Calculated properties

a pair of neutral Ca and Fe atoms in vacuum (lowest electronic state found, unrestricted calculation) was studied in scalar-relativistic r²SCAN, where its total spin squared ⟨S²⟩ at an interatomic distance of 1.8 Å equals 2.15, its total spin squared ⟨S²⟩ at an interatomic distance of 2 Å equals 2.34 and its total spin squared ⟨S²⟩ at an interatomic distance of 2.2 Å equals 6.17.